First-principles data

With r²SCAN on r²SCAN+rVV10 geometries, we obtain for a surface Ru atom (bonded to 9 Ru, and to Br and Ti of the adsorbate; 1.2 Å below the adsorbate-free surface's top heavy atom; one of 2 alike) beside reacted TiBr4 (split into Br3Ti (on O and Ru) and Br (on Ru)) on Ru(0001), with a quarter layer of O in hcp hollows (2×2) (coverage 0.99 per nm²) (remark: other products may be lower) a Bader charge on Ru in the ground state of 0.05 e and a Bader charge on core-ionised Ru, counting the hole's positive charge of -0.23 e.